Calculated properties

[hybrid DFT (HSE06)] α-quartz SiO2 (P3221), Ge on Si's site next to interstitial K, charge 0, spin 1/2, about C1 symmetry, nucleus: O with 1 Si at 1.60 Å, 1 Ge at 1.83 Å and 1 K at 2.88 Å, 1.83 Å from the atom with the most spin (remark: this charge is never the stable one): ¹⁷O A-tensor eigenvalue of smallest magnitude = -15.3 MHz, principal component of A(¹⁷O) with the second-largest magnitude = -15.5 MHz, largest-magnitude principal value of the ¹⁷O hyperfine tensor = -27.4 MHz, A_iso^core(¹⁷O) = 2.53 MHz
[PBEsol on r2SCAN+rVV10 geometries] short-circuited IrO2(100)/Hf0.5Zr0.5O2(001)/IrO2(100) capacitor with a polar Pca2_1 film and O-terminated electrodes, 8 cation planes thick, ordered alloy, rutile IrO2 strained to fit the film, abrupt single-domain model, polarization counted from cubic fluorite, with 1/2 O added for each outermost cation at its top interface, polarized toward the top interface, reached by spontaneous reversal from the opposite polarity (remark: the same calculation in HSE06 missed its lab check): electron Schottky barrier height with polarization pointing away from the interface = 3.18 eV, Schottky barrier for electrons Φ_Bn (P toward the contact) = 2.27 eV, E_F − E_V at the interface that the polarisation points away from = 0.85 eV, Φ_p (P pointing toward the interface) = 1.76 eV
[DFT (r2SCAN)] GaN, complex formed by silicon replacing gallium and beryllium replacing gallium, charge 0, Cs symmetry, local vibrational mode: the 8th highest of 9, in a phonon gap: KE(defect Si)/KE(mode) = 0.43, fractional contribution to the kinetic energy of the mode from one nitrogen atom located 1.78 Å from the defect silicon = 0.11, fractional contribution to the kinetic energy of the mode from one nitrogen atom located 1.79 Å from the defect silicon = 0.10, modal KE fraction (nearby Ga, higher value of 2) = 0.06, normalised kinetic energy distribution (KED) weight of the Ga atom contributing less to the mode out of 2 nearby = 0.06, fractional contribution to the kinetic energy of the mode from one nitrogen atom located 1.80 Å from the defect silicon = 0.04
[hybrid DFT (HSE06)] alpha-quartz GeO2 (P3121), Al on Ge's site next to Si on Ge's site, charge 0, spin 1/2, about C1 symmetry, nucleus: Ge with 4 O at 1.73 to 1.75 Å, 3.72 Å from the atom with the most spin (remark: HSE06, which gave the structure, may spread the hole too far; the isotropic part lacks core polarization): ⁷³Ge isotropic HF parameter a = 0.70 MHz, b(⁷³Ge) (hyperfine tensor with A∥ = a + 2b) = -0.05 MHz